Simulation summary

Within rev-vdW-DF2, Nb(CH<sub>3</sub>) adsorbed on the Si-terminated NbSi<sub>2</sub>(10-12) surface precovered with 9.8 Si atoms/nm² (in-plane cell area 1.53 nm²) is found to have a smallest bond length between Nb of the adsorbate and Si of the surface of 2.56 Å, a minimum Nb-Nb bond length between adsorbate and surface of 3.35 Å, an internal Nb-C bond length of the adsorbate of 2.16 Å and a length of the longest C-H bond within the adsorbed species of 1.12 Å.